Zr4GeSi (No. 124) / r2SCAN+SOC / DOS within ~0.4 eV of E_F 0.518 states/eV per atom
LaScPd2Ga2, (10-10) slab, t ≈ 12 Å, outermost Ga atoms replaced with In / DFT-PBEsol / DOS within ~0.2 eV of E_F 0.785 states/eV per atom
AgSbSe3(100) (No. 12), film thickness 20.4 Å / DFT-HSE06 / theoretical band gap E_g 0.0 eV
HfTi3In2Al2 (I4mm) / DFT-r2SCAN / theoretical band gap E_g 0.0 eV
TaW4N5 (No. 187), V_N⁰ center (site 3 of 3), periodic cell with 40 atoms / DFT-r2SCAN / average displacement of first-nearest-neighbor atoms away from the defect site -0.047 Å / displacement d_max of the most displaced host atom 0.091 Å
HfTi2SiO8 (Cmm2), (100) surface, 9.6 Å film / DFT-r2SCAN / E_vac − E_VBM 7.6 eV
Pd4Ag(110) (No. 71), film thickness 9.0 Å / DFT-HSE06 (remark: doubtful: it includes the strain energy of another functional's geometry) / surface energy per unit area 1.2 J/m2
Pb2ZrTiO6 (Cm), H substituting for O (next to 2 Zr), 1 in 18 / r2SCANh / theoretical widest band gap in the vicinity of the Fermi level 2.489 eV / total magnetic moment per cell 1 μB / maximum site-projected spin moment 0.654 μB